DFT results

wurtzite AlN [P63mc], Ni on Al's site, charge -1, 2 unpaired electrons
functional: hybrid DFT (HSE06)
remark: from a small supercell, whose images affect the defect strongly
Ni–N interatomic distance (2 closest N neighbours): 2.00 Å
Ni–N distance (3rd nearest N atom): 2.00 Å
4th shortest Ni–N interatomic distance: 2.03 Å